Computed values

| Compound | Space group | Functional | Result |
|---|---|---|---|
| Pt2CuAl | P4/mmm | r2SCAN | density 14.45 g cm⁻³; energy above the lowest-energy combination of other phases 34 meV atom⁻¹; cohesive energy (E_coh) 5.44 eV per atom; DOS at the Fermi level 0.21 per eV per atom |
| Nb3I7 | Cmce | r2SCAN+rVV10 | modulus of elasticity in shear 12 GPa; modulus of elasticity in tension 29 GPa |